First-principles data

* TiNbSe (P4/nmm, tetragonal), isolated sheet, thickness of 2 layers: HSE06+D3(BJ) calculated band-gap energy 0.00 eV
* (110) MgWRh<sub>2</sub> surface (P4/mmm, tetragonal), 10.1 Å thick film: PET-OMat-S (machine-learned potential) specific surface energy 2.04 J m-2